Computed values

- La3Rh4Si4 (space group #71): r²SCAN formation energy -1.1 eV/atom
- COSe (space group #160), at 1 GPa: rVV10 calculated band gap 3.4 eV
- C5H5I3GaN (space group P21/c), on the lattice of C5H5Br3GaN: rVV10 mean distance to the nearest neighbour 1.458 Å, mean distance from the I site to its first shell of neighbours 2.544 Å
- Rb2MoBr6 (space group Fm-3m): GGA-PBEsol formation energy -1.3 eV/atom
- double perovskite Cs2CuBiCl6: MACE-MPA-0 (machine-learned potential) (remark: doubtful: it relaxed to a cell whose proportions differ from the given one's by over 8%) formation energy -1.4 eV/atom
- Pb4CdS2Te3 (space group #8), at 1 GPa: GGA-PBEsol (remark: doubtful: the gap is so narrow that the bands may be inverted) mean electron effective mass 0.19 m_e
- WCo (space group #221): TPSS (remark: not the ground state) density of states within about 0.2 eV of the Fermi level 1.264 states/eV per atom, mean Fermi velocity 3.436 10⁵ m/s, spin polarisation near the Fermi level -21.19 %, largest spin moment on one atom 1.541 μB
- Ca4SbBr5 (space group #12), +3% uniaxial strain along [010], other dimensions held: r²SCAN hole mass (harmonic mean over directions) 0.653 m_e, energy relative to the unstrained cell 4.347 meV/atom, uniaxial stress, positive in tension 1.350 GPa
- B2S2O9 (space group #5), at 6 GPa: HSE06+D3 calculated smallest direct gap 9.954 eV, hole mass (harmonic mean over directions) 2.137 m_e
- Ag4Cd2SnGeS8 (space group #6): SCAN calculated smallest direct gap 0.805 eV
- Cu2CdSnSe3Te (space group #39): GGA-PBEsol volume 25 Å³/atom
- Al4BAs5 (space group I-4m2): GFN1-xTB (tight binding) (remark: without LO-TO splitting) highest zone-center phonon frequency 539 cm-1
- Mg2In2O3Te2 (space group #164): r²SCAN (remark: doubtful: it includes the strain energy of another functional's geometry) formation energy -1.4 eV/atom
- Ga7AlSe5S3 (space group #156): r2SCAN+D3(BJ) hole mass (harmonic mean over directions) 0.422 m_e
- C20H12I2N4O4 (space group #9): HSE06+D3(BJ) calculated smallest direct gap 2.030 eV, hole mass (harmonic mean over directions) 1.379 m_e
- CuBiO2 (space group #194): GGA-PBEsol lowest optical phonon at the zone centre (negative if imaginary) 19.73 cm⁻¹, onset of strong absorption (10 per μm) 2.044 eV, reflectance at 589 nm 30.05 %, refractive index at 589 nm 3.312, extinction coefficient at 589 nm 0.588, refractive index at 193 nm 1.373